Crystal & System & Theory & Remark & Result \\
\hline
Hf0.5Zr0.5O2 (polar orthorhombic Pca2₁) doped with Be on 3.12% of the cation sublattice and charge-balanced by vacancies on 1.56% of O sites & stress-free, one quasi-random Zr16Hf15BeO63 cell, uniform polarization reversal with the polar and spacer layers swapping roles & DFT-LDA & not checked against measurements & energy of the reversed state relative to the start, with the dopants left in place 6.0 meV per formula unit; spontaneous polarization (half the charge switched along c) 50.1 μC/cm² \\
HfO2 (polar orthorhombic Pca2₁) doped with Ni on 6.25% of the cation sublattice and charge-balanced by vacancies on 3.12% of O sites & stress-free, one quasi-random Hf30Ni2O62 cell, uniform polarization reversal with the polar and spacer layers swapping roles & r2SCAN+rVV10 & not checked against measurements & energy of the reversed state relative to the start, with the dopants left in place 35.1 meV per formula unit; spontaneous polarization (half the charge switched along c) 46.2 μC/cm² \\
polar orthorhombic (Pca21) HfO2 with uncompensated vacancies on 1.56% of the O sites & (001) film at +2% biaxial strain, Hf32O63 cell, uniform polarization reversal through the tetragonal structure & DFT-LDA & not checked against measurements; the tetragonal structure is no minimum here, so the path may pass by others & energy of the reversed state relative to the start, with the dopants left in place 0.1 meV per formula unit; spontaneous polarization (half the charge switched along c) 51.9 μC/cm² \\
ferroelectric orthorhombic (Pca2_1) HfO2 with 1.56% uncompensated oxygen vacancies (per O site) & stress-free, Hf32O63 cell, uniform polarization reversal with the polar and spacer layers swapping roles & DFT-LDA & not checked against measurements & energy of the reversed state relative to the start, with the dopants left in place 7.2 meV per formula unit; spontaneous polarization (half the charge switched along c) 57.5 μC/cm² \\
polar orthorhombic ZrO2 (space group Pca2_1) with 3.12% of the cations replaced by Sc and 3.12% by Nb & stress-free, one quasi-random Zr30ScNbO64 cell, uniform polarization reversal with the polar and spacer layers swapping roles & GGA-PBEsol & not checked against measurements & energy of the reversed state relative to the start, with the dopants left in place -0.2 meV per formula unit; spontaneous polarization (half the charge switched along c) 54.5 μC/cm² \\
polar orthorhombic HfO2 (space group Pca2_1) with 6.25% of the cations replaced by Y and 6.25% by Nb & stress-free, one quasi-random Hf28Y2Nb2O64 cell, uniform polarization reversal with the polar and spacer layers swapping roles & r2SCAN meta-GGA & not checked against measurements & energy of the reversed state relative to the start, with the dopants left in place -1.5 meV per formula unit; spontaneous polarization (half the charge switched along c) 51.6 μC/cm² \\
polar orthorhombic ZrO2 (space group Pca2_1) with 6.25% of the cations replaced by Al and 6.25% by Ta & stress-free, one quasi-random Zr28Al2Ta2O64 cell, uniform polarization reversal with the polar and spacer layers swapping roles & r2SCAN meta-GGA & not checked against measurements & energy of the reversed state relative to the start, with the dopants left in place 7.3 meV per formula unit; spontaneous polarization (half the charge switched along c) 40.0 μC/cm² \\
HfO2 (polar orthorhombic Pca2₁) doped with B on 6.25% of the cation sublattice and charge-balanced by vacancies on 1.56% of O sites & stress-free, one quasi-random Hf30B2O63 cell, uniform polarization reversal with the polar and spacer layers swapping roles & GGA-PBEsol & not checked against measurements & energy of the reversed state relative to the start, with the dopants left in place 75.0 meV per formula unit; spontaneous polarization (half the charge switched along c) 41.3 μC/cm² \\
HfO2 (polar orthorhombic Pca2₁) doped with Ba on 3.12% of the cation sublattice and charge-balanced by vacancies on 1.56% of O sites & stress-free, one quasi-random Hf31BaO63 cell, uniform polarization reversal with the polar and spacer layers swapping roles & GGA-PBEsol & not checked against measurements & energy of the reversed state relative to the start, with the dopants left in place 27.2 meV per formula unit; spontaneous polarization (half the charge switched along c) 49.3 μC/cm² \\
B4-type AlN with 50% of its cation sites occupied by Sc, columnar dopant ordering along the c axis & stress-free, Al24Sc24N48 cell, uniform polarization reversal through the layered hexagonal structure & GGA-PBEsol & not checked against measurements & energy of the reversed state relative to the start, with the dopants left in place -0.1 meV per formula unit \\
La,Ga-codoped polar orthorhombic (Pca2_1) Hf0.5Zr0.5O2 with La on 3.12% and Ga on 3.12% of the cation sites and compensating vacancies on 1.56% of the O sites & stress-free, one quasi-random Hf15Zr15LaGaO63 cell, uniform polarization reversal with the polar and spacer layers swapping roles & r2SCAN+rVV10 & not checked against measurements & energy of the reversed state relative to the start, with the dopants left in place 18.3 meV per formula unit; spontaneous polarization (half the charge switched along c) 47.8 μC/cm² \\
polar orthorhombic (Pca21) HfO2 with Be on 6.25% of the cation sites and compensating vacancies on 3.12% of the O sites & stress-free, one quasi-random Hf30Be2O62 cell, uniform polarization reversal with the polar and spacer layers swapping roles & r2SCAN meta-GGA & not checked against measurements & energy of the reversed state relative to the start, with the dopants left in place 5.1 meV per formula unit; spontaneous polarization (half the charge switched along c) 39.5 μC/cm² \\
polar orthorhombic (Pca21) HfO2 with Sr on 3.12% of the cation sites and compensating vacancies on 1.56% of the O sites & (111) film at 0% biaxial strain, one quasi-random Hf31SrO63 cell, uniform polarization reversal with the polar and spacer layers swapping roles & GGA-PBEsol & not checked against measurements & energy of the reversed state relative to the start, with the dopants left in place 21.3 meV per formula unit; spontaneous polarization (half the charge switched along c) 50.0 μC/cm² \\
polar orthorhombic (Pca21) HfO2 with Y on 6.25% of the cation sites, Ti on 3.12% of the cation sites and compensating vacancies on 1.56% of the O sites & stress-free, one quasi-random Hf29Y2TiO63 cell, uniform polarization reversal with the polar and spacer layers swapping roles & r2SCAN meta-GGA & not checked against measurements & energy of the reversed state relative to the start, with the dopants left in place 7.3 meV per formula unit; spontaneous polarization (half the charge switched along c) 47.8 μC/cm² \\
Hf0.5Zr0.5O2 (polar orthorhombic Pca2₁) doped with Sc on 6.25% of the cation sublattice and charge-balanced by vacancies on 1.56% of O sites & (001) film at +3% biaxial strain, one quasi-random Hf15Zr15Sc2O63 cell, uniform polarization reversal through the tetragonal structure & GGA-PBEsol & not checked against measurements; the tetragonal structure is no minimum here, so the path may pass by others & energy of the reversed state relative to the start, with the dopants left in place 6.8 meV per formula unit; spontaneous polarization (half the charge switched along c) 39.3 μC/cm² \\
HfO2 (polar orthorhombic Pca2₁) doped with Mg on 3.12% of the cation sublattice and charge-balanced by vacancies on 1.56% of O sites & (111) film at 0% biaxial strain, one quasi-random Hf31MgO63 cell, uniform polarization reversal with the polar and spacer layers swapping roles & DFT-LDA & not checked against measurements & energy of the reversed state relative to the start, with the dopants left in place 20.6 meV per formula unit; spontaneous polarization (half the charge switched along c) 53.7 μC/cm² \\
ferroelectric orthorhombic (Pca2_1) Hf0.75Zr0.25O2 with 3.12% uncompensated oxygen vacancies (per O site) & stress-free, one quasi-random Hf24Zr8O62 cell, uniform polarization reversal with the polar and spacer layers swapping roles & GGA-PBEsol & not checked against measurements; an electronic state is unsure & energy of the reversed state relative to the start, with the dopants left in place 15.7 meV per formula unit \\
polar orthorhombic (Pca21) Hf0.5Zr0.5O2 with Al on 6.25% of the cation sites, compensating vacancies on 1.56% of the O sites and uncompensated vacancies on 3.12% of the O sites & stress-free, one quasi-random Hf15Zr15Al2O61 cell, uniform polarization reversal with the polar and spacer layers swapping roles & GGA-PBEsol & not checked against measurements; an electronic state is unsure & energy of the reversed state relative to the start, with the dopants left in place 47.8 meV per formula unit; spontaneous polarization (half the charge switched along c) 46.9 μC/cm² \\
polar orthorhombic ZrO2 (space group Pca2_1) with 6.25% of the cations replaced by In and 6.25% by Ta & stress-free, one quasi-random Zr28In2Ta2O64 cell, uniform polarization reversal with the polar and spacer layers swapping roles & r2SCAN+rVV10 & not checked against measurements & energy of the reversed state relative to the start, with the dopants left in place 1.2 meV per formula unit; spontaneous polarization (half the charge switched along c) 53.5 μC/cm² \\
polar orthorhombic (Pca21) HfO2 with Si on 6.25% of the cation sites, with the dopants filling adjacent cation planes in turn, normal to the polar phase's c axis & stress-free, Hf30Si2O64 cell, uniform polarization reversal with the polar and spacer layers swapping roles & DFT-LDA & not checked against measurements & energy of the reversed state relative to the start, with the dopants left in place -18.4 meV per formula unit; spontaneous polarization (half the charge switched along c) 49.2 μC/cm² \\
ZrO2 (polar orthorhombic Pca2₁) doped with Sc on 6.25% of the cation sublattice and charge-balanced by vacancies on 1.56% of O sites & (111) film at +3% biaxial strain, one quasi-random Zr30Sc2O63 cell, uniform polarization reversal through the tetragonal structure & GGA-PBEsol & not checked against measurements; the polar phase is strongly distorted; the tetragonal structure is distorted & energy of the reversed state relative to the start, with the dopants left in place 10.0 meV per formula unit; spontaneous polarization (half the charge switched along c) 38.8 μC/cm² \\
Te-doped polar orthorhombic Hf0.5Zr0.5O2 (Pca2₁) with Te on 6.25% of cation sites & stress-free, one quasi-random Hf15Zr15Te2O64 cell, uniform polarization reversal with the polar and spacer layers swapping roles & r2SCAN+rVV10 & not checked against measurements & energy of the reversed state relative to the start, with the dopants left in place 0.0 meV per formula unit; spontaneous polarization (half the charge switched along c) 49.7 μC/cm² \\
polar Pca2₁ Hf0.5Zr0.5O2 with cation-site La and anion-site F fractions of 6.25% and 3.12% respectively & stress-free, one quasi-random Hf15Zr15La2O62F2 cell, uniform polarization reversal with the polar and spacer layers swapping roles & GGA-PBEsol & not checked against measurements & energy of the reversed state relative to the start, with the dopants left in place 31.3 meV per formula unit; spontaneous polarization (half the charge switched along c) 49.2 μC/cm² \\
Pca2_1 HfO2:Sc with 6.25% Sc on the cation sublattice and 1.56% compensating plus 3.12% uncompensated V_O on the O sublattice & stress-free, one quasi-random Hf30Sc2O61 cell, uniform polarization reversal with the polar and spacer layers swapping roles & DFT-LDA & not checked against measurements & energy of the reversed state relative to the start, with the dopants left in place 19.5 meV per formula unit; spontaneous polarization (half the charge switched along c) 56.3 μC/cm² \\